formula, symmetry, system, functional, remark, result
Tl2HfTe3, P21/m, "temperature: 600, carriers: electrons, doping: 19", r²SCAN, -, "AMSET n-type PF_best/PF_worst at 600 K and the optimal doping for the best axis 501.7; ZT at optimal n-type doping (T = 600 K, assumed κ_L) 0.25; conduction-band deformation potential 1.1 eV; ε_∞ used in AMSET 13.0"
BaV10O17, C2/c, -, r2SCAN+U, the magnetic order is undecided, maximum atomic magnetic moment μ_max 1.48 Bohr magnetons; magnetization 0.38 T; energy by which FM order is favored over the best competing order -19 meV per magnetic atom